- wurtzite gallium nitride [P6₃mc, hexagonal], +1.2% biaxial strain in the (11-20) plane: Tersoff (force field) energy relative to the unstrained cell 3.726 meV/atom, mean in-plane stress, positive in tension 4.356 GPa
- zincblende boron phosphide [F4̄3m, cubic], +2.4% biaxial strain in the (110) plane, other dimensions held: GFN1-xTB (tight binding) energy relative to the unstrained cell 17.26 meV/atom, mean in-plane stress, positive in tension 9.131 GPa
- trigonal ordered In₀.₇₅Ga₀.₂₅Te [P3m1, trigonal], -1% biaxial strain in the (0001) plane: DFT-LDA energy relative to the unstrained cell 1.486 meV/atom, mean in-plane stress, positive in tension -0.747 GPa
- cubic ordered Ge₀.₁₂₅Si₀.₈₇₅ [P4̄3m, cubic], -2.25% biaxial strain in the (001) plane, other dimensions held: DFT-LDA energy relative to the unstrained cell 14.22 meV/atom, mean in-plane stress, positive in tension -5.349 GPa